Simulation summary

Crystal, Symmetry, Theory, Result, experiment
BaSr3Pd, "Pm-3m, no. 221", DFT-r2SCAN, formation energy -0.27 eV per atom, -
HfPt9Ga2, P4/mmm, DFT-r2SCAN, shear modulus 83.2 GPa; Young's modulus 224 GPa; Poisson ratio 0.34; density 18.7 g/cm³; hydrostatic bulk modulus 239 GPa; universal anisotropy index 0.19, -
Pd3Cu2Ga4, "C2/m, no. 12", DFT-r2SCAN, interband ε2 (0.5 eV) 106; interband ε2 (0.75 eV) 57; interband ε2 (1 eV) 43; interband ε2 (1.25 eV) 34; interband ε2 (1.5 eV) 21; interband ε2 (2 eV) 12, -
MgNiF6, "R-3, no. 148", r2SCAN+U, shear modulus 39.8 GPa; Young's modulus 92.5 GPa; Poisson ratio 0.16; density 3.73 g/cm³; hydrostatic bulk modulus 41.5 GPa; universal anisotropy index 2.3, -
AgBi, P63/mmc, r2SCAN+rVV10, field gradient Vzz (Ag) -2.90 ×10²¹ V/m²; field gradient's asymmetry (Ag) 0.00; field gradient Vzz (Bi) 13.8 ×10²¹ V/m²; field gradient's asymmetry (Bi) 0.00; quadrupole coupling size (Bi) 141 MHz; highest NQR line (Bi) 23.4 MHz, -
Ag5TeO6, "C2/m, no. 12", DFT-r2SCAN, unscreened plasma energy of free electrons 1.79 eV; least unscreened plasma energy over polarisations 0.54 eV; sunlight absorbed by an opaque piece 75 %; daylight through a 10 nm film 75 %; width of hyperbolic range 0.38 eV; mean interband ε2 from 800 to 2500 nm 7.6, -
Sr2NiF6, "P42/mnm, no. 136", r2SCAN+U, electron mass (in the ab plane) 20 m_e, -
NbAgZn2, "P4/mmm, no. 123", DFT-r2SCAN, formation energy -0.09 eV per atom, -
Zn2Ga5Al5, "C2/m, no. 12", DFT-r2SCAN, "electrons per atom (filled shells, Zn 3d) 9.9; band centre from the Fermi level (filled shells, Zn 3d) -7.87 eV; electrons per atom (filled shells, Ga 4s) 1.2; band centre from the Fermi level (filled shells, Ga 4s) -5.78 eV; electrons per atom (filled shells, Ga 4p) 2.0; band centre from the Fermi level (filled shells, Ga 4p) -4.10 eV", -
Ni3Ti3Te2O16, "Cm, no. 8", r2SCAN+U, bulk over shear modulus 2.07; longitudinal sound speed 6.30 km/s; transverse sound speed 3.41 km/s; mean sound speed 3.81 km/s; Debye temperature 503 K; minimum lattice thermal conductivity 1.4 W/(m K), -
PtAuIn2, P-3m1, DFT-r2SCAN, bulk modulus 104 GPa, -
In3HfF7, "Cm, no. 8", DFT-r2SCAN, nearest neighbours (Hf–F) 1.97 Å; nearest neighbours (In–F) 2.29 Å, -
Sr2RuGa3, P63/mmc, DFT-r2SCAN, states at the Fermi level per eV per atom of its element (Sr 4d) 0.37; states at the Fermi level per eV per atom of its element (Ru 4d) 0.92; states at the Fermi level per eV per atom of its element (Ga 4s) 0.035; states at the Fermi level per eV per atom of its element (Ga 4p) 0.44, -
antimony monohydride, "C2/m, no. 12", r2SCAN shifted to the HSE06 gap+SOC, calculated onset above band gap 0.54 eV; onset of direct absorption at 10 per μm 2.31 eV; direct absorption at 589 nm 1.6 per μm; efficiency of an ideal solar cell 0.5 μm thick by direct absorption 14.4 %, -
Rb2Ca2SbP, "P4mm, no. 99", DFT-HSE06, calculated least direct gap 2.22 eV; calculated band gap with spin-orbit coupling 2.04 eV; calculated least direct gap with spin-orbit coupling 2.06 eV, -
PtHg4, Im-3m, DFT-r2SCAN, formation energy -0.15 eV per atom, formation enthalpy = -9.1 kcal/mol
BaNiIrCu, "R3m, no. 160", DFT-r2SCAN, permittivity at 633 nm (ε1) 4.4; permittivity at 633 nm (ε2) 22, -
AgAl7, "P-1, no. 2", DFT-r2SCAN, formation energy 0.03 eV per atom, -
VMnCAs, P-3m1, DFT-r2SCAN, formation energy -0.33 eV per atom, -
Sr2NiO4, Fd-3m, r2SCAN+U, states at the Fermi level per eV per atom of its element (Sr 4d) 0.070; states at the Fermi level per eV per atom of its element (Ni 3d) 0.54; states at the Fermi level per eV per atom of its element (O 2p) 0.68, -
Nb3SiB, Cmcm, DFT-r2SCAN, mean Bader charge (Nb) 0.98 e; mean Bader charge (Si) -1.33 e; mean Bader charge (B) -1.61 e, -
Ru3Si, "P4/mmm, no. 123", DFT-r2SCAN, nearest neighbours (Ru–Si) 2.46 Å; nearest neighbours (Ru–Ru) 2.71 Å, -
Y2HgOsO8, "Cmmm, no. 65", DFT-r2SCAN, volume 13.9 Å³ per atom, -
Ca2YbReO6, "P21/c, no. 14", DFT-HSE06, sizes of the largest moments within atomic spheres (Yb) 0.96 μB; sizes of the largest moments within atomic spheres (Re) 0.93 μB, -